{"formula": "α-Al2O3(1-102) after hydroxylation, with 4.1 OH/nm² in terminal and 4.1 OH/nm² in bridging positions", "case": "surface Al atom (bonded to 5 O, and to Cl of the adsorbate; 1.7 Å below the adsorbate-free surface's top heavy atom; one of 2 alike) beside the adsorbed product of the step O-H* + HfCl4 → O-HfCl3* + HCl, surface coverage 0.82 nm⁻²", "xc": "PBEsol ΔSCF on r2SCAN+rVV10 geometries", "remark": "its lab check passed, but had no case like this; the product may have lower forms", "core-level Al 2p3/2 binding-energy shift (relative to the substrate's own line) [eV]": 0.14}